Simulation summary

We ran r2SCAN meta-GGA on the (111) facet of Cr3Si-type Zr3Hg and found that its specific surface energy is 1.84 J m-2.